| compound | symmetry | method | remark | result |
|---|---|---|---|---|
| AuNa2AsS4 | Pmn21 | DFT (PBEsol) | - | average volume per atom 23 A^3/atom |
| RuNi3Al4 | No. 123 | hybrid DFT (HSE06) | - | bulk modulus B 186 GPa |
| Rb2TeCl4Br2 | I4/mmm | DD-RSH-CAM | - | computed E_g 4.1 eV |
| CsLiInBi | No. 160 | DFT (PBEsol) | doubtful: the gap is so narrow that the bands may be inverted | m_h* (harmonic average over directions) 0.275 m₀ |